compound; symmetry; theory; mass density [g/cm^3]; E_compound − E_competing phases [meV/atom]; cohesive energy Ec [eV per atom]; density of states at the Fermi energy [per eV per atom]
AlN2Ta; P6_3/mmc; r²SCAN; 10.35; 100; 6.66; 0.01